When Al2GaNSb2 [P3m1] is calculated with PBE+D3(BJ) (remark: doubtful: it includes the strain energy of another functional's geometry), the formation energy is 0.12 eV per atom.

We ran DFT (PBE) on AlN (+2% uniaxial strain along [11-20]) and found that its hole mass (harmonic mean over directions) is 0.691 m_e.

We ran PET-OMat-S+D3(BJ) (machine-learned potential) on trigonal ordered SnS1.5Se0.5 [P3m1] (at 1 GPa) and found that its volume is 22.7 Å³ per atom.

When KBBF (KBe2BO3F2) [R32] is calculated with DFT (PBE), the density is 2.285 g/cm³, the mean distance to the nearest neighbour is 1.612 Å, the lattice constant a is 4.459 Å, the lattice constant c is 19.49 Å and the mean distance from the K site to its 6 nearest neighbours is 2.809 Å. Measurements on it find a density of 2.4 g/cm³ (single crystal) and a = 4.427, c = 18.744 Å.